Calculated properties

formula & space group & case & observed & functional & result \\
\hline
lanthanum palladium gold germanide (La$_{2}$PdAu$_{3}$Ge$_{4}$) & P-4m2 & - & - & HSE06 & density of states within about 0.4 eV of the Fermi energy 0.357 states/eV per atom \\
L12 Ni$_{3}$Fe & - & - & ordered moment = 2.97 μB (Cu3Au type, for Fe, ordered, neutron diffraction) & r²SCAN & density of states within about 0.4 eV of the Fermi energy 0.617 states/eV per atom; DOS spin polarization near E$_{F}$ -59.31 %; maximum site-projected spin moment 3.141 μB \\
AuCu2Zn & P4/mmm & - & - & HSE06 & density of states within about 0.4 eV of the Fermi energy 0.245 states/eV per atom \\
Nb4IrPd3Si4 & Pm & Ge substituting for Si (site 4 of 4), 1 in 8 & - & PBEsol & density of states within about 0.4 eV of the Fermi energy 0.540 states/eV per atom \\
niobium molybdenum chromium nitride (NbMo$_{2}$CrN$_{4}$) & P3m1 & B on the N site (next to 6 Mo), 1/16 substitution & - & LDA & density of states within about 0.4 eV of the Fermi energy 0.488 states/eV per atom \\
Al$_{2}$NP & P-4m2 & Ge on the N site, 1/8 substitution & - & r²SCAN & density of states within about 0.4 eV of the Fermi energy 0.093 states/eV per atom \\
Ca-Au-In-Al compound Ca$_{2}$Au$_{3}$InAl$_{4}$ & P-4m2 & - & - & HSE06 & density of states within about 0.4 eV of the Fermi energy 0.355 states/eV per atom \\
Sc$_{3}$Sb$_{2}$Te & C2/m & Mn on the Sb site, 1/10 substitution & - & HSEsol & density of states within about 0.4 eV of the Fermi energy 0.210 states/eV per atom \\
strontium copper oxide (SrCuO$_{2}$) & Cmcm & - & - & r²SCAN & density of states within about 0.4 eV of the Fermi energy 0.166 states/eV per atom \\
zirconium palladium silicide (ZrPdSi) & P31m & Al on the Si site (next to 6 Pd and 3 Zr), 1/9 substitution & - & HSEsol & density of states within about 0.4 eV of the Fermi energy 0.362 states/eV per atom \\
Sc-Ag-Au-Al compound Sc$_{6}$Ag$_{5}$AuAl$_{6}$ & P3 & - & - & PBEsol & density of states within about 0.4 eV of the Fermi energy 0.471 states/eV per atom; enthalpy of mixing ΔH$_{mix}$ from the P-62c end members ScAuAl and ScAgAl -3.096 meV atom⁻¹ \\
nickel antimonide (Ni$_{5}$Sb$_{2}$) & P-1 & Sn on the Sb site (10-fold site), 1/8 substitution & - & OFR2 & density of states within about 0.4 eV of the Fermi energy 0.764 states/eV per atom \\
yttrium hafnium nitride (Y$_{4}$HfN$_{5}$) & I4/m & - & - & r2SCAN+rVV10 & density of states within about 0.4 eV of the Fermi energy 0.136 states/eV per atom \\
rock-salt NbC & Fm-3m & Mn substituting for Nb, 1 in 16 & - & PBEsol & density of states within about 0.4 eV of the Fermi energy 0.411 states/eV per atom; DOS spin polarization near E$_{F}$ 5.81 %; maximum site-projected spin moment 2.328 μB \\
Rb$_{2}$TaF$_{2}$Br$_{4}$ & C2/m & Cl on the Br site (site 2 of 2), 1/16 substitution & - & r²SCAN & density of states within about 0.4 eV of the Fermi energy 0.293 states/eV per atom \\
copper zinc germanide (Cu$_{9}$Zn$_{2}$Ge) & P4/mmm & Cd on the Zn site, 1/8 substitution & - & r²SCAN & density of states within about 0.4 eV of the Fermi energy 0.277 states/eV per atom \\
Ni-Ag-In-Bi compound Ni$_{2}$Ag$_{2}$In$_{5}$Bi & P3m1 & - & - & r²SCAN & density of states within about 0.4 eV of the Fermi energy 0.410 states/eV per atom \\
rock-salt TiC & Fm-3m & Re on the Ti site, 3.7% Re-doped & - & HSE06 & density of states within about 0.4 eV of the Fermi energy 0.148 states/eV per atom \\
Ti3Ga & Pm-3n & neutral Ti-on-Ga antisite, 32-atom cell & - & TASK & density of states within about 0.4 eV of the Fermi energy 1.073 states/eV per atom \\
Hf-Rh-Ni compound HfRhNi$_{4}$ & F-43m & - & - & AM05 & density of states within about 0.4 eV of the Fermi energy 1.426 states/eV per atom \\
Ti5Al2CN2 & R-3m & - & - & PBEsol & density of states within about 0.4 eV of the Fermi energy 0.432 states/eV per atom \\
chromium selenide (Cr$_{3}$Se$_{4}$) & P-1 & vanadium on the Cr site (site 1 of 2), 1/12 substitution & - & HSE06 & density of states within about 0.4 eV of the Fermi energy 0.022 states/eV per atom; DOS spin polarization near E$_{F}$ 11.92 %; total spin moment per cell 1 μB; maximum site-projected spin moment 3.453 μB \\
γ′-Fe$_{3}$NiN & - & Cu on the Ni site, 1/8 substitution & - & r²SCAN & density of states within about 0.4 eV of the Fermi energy 0.723 states/eV per atom; DOS spin polarization near E$_{F}$ -75.80 %; total spin moment per cell 69.67 μB; maximum site-projected spin moment 2.691 μB \\
Nb2Si3C5 & P3m1 & - & - & r²SCAN & density of states within about 0.4 eV of the Fermi energy 0.325 states/eV per atom \\